Simulation summary

With DFT (r2SCAN), we obtain for one O atom captured by the Mo monovacancy in Mo₂C in Pbcn (O with 5 Mo and 2 C neighbors) a nearest O–Mo separation of 2.08 Å, a nearest O–C separation of 2.49 Å and an O offset from the closest perfect-lattice Mo position (a vacancy) of 2.05 Å.
Calculations on the substitutional-interstitial Ag-O pair (Ag on the Mo site) in Mo in Im3̄m (108-atom host supercell, defects separated by 2.11 Å, no host atom adjacent to both, 5 molybdenum atoms next to the oxygen) with DFT (r2SCAN) yield a nearest O–Mo separation of 1.92 Å.